Computed values

β-Si3N4(0001) with 6.0 NH2 and 6.0 NH per nm², reaction N-SiH2Me* + NH3 → N-SiHMe(NH2)* + H2 (co-reactant's ligand exchange; following N-H* + SiH3Me → N-SiH2Me* + H2; the grafted Si is bonded to one NH of the surface), 1.50 nm² cell by r2SCAN+rVV10 -> TS bond length of the new Si-N bond 1.82 Å, TS bond length of the new H-N bond 1.04 Å, H···H distance at the TS (bond formation) 1.85 Å, transition-state N-H bond length, shorter of the two bonds broken 1.03 Å, interatomic N-H distance at the TS for the longer of two bonds that break 2.04 Å, TS bond length of the scissile Si-H bond 1.62 Å